Calculated properties

Compound & Symmetry & Functional & Formation energy per atom [eV/atom] \\
\hline
Y$_2$Ru$_4$BCP$_2$ & C2/m, No. 12 & r²SCAN+SOC & -0.8 \\